Computed values

According to rev-vdW-DF2, a sheet of ZnSnO3 [R3m] (1 layer) (remark: doubtful) has a WF of 5.68 eV.